Calculated properties

crystal	symmetry	theory	intrinsic Seebeck coefficient along the c axis at 900 K [uV/K]
ordered Sb2Se1.5S1.5	Pmc2_1	HSE06 + spin-orbit coupling	22